First-principles data

The (001) surface of Al2SiO5 [I41/amd] was studied in r2SCAN, where its ionization energy equals 7.16 eV.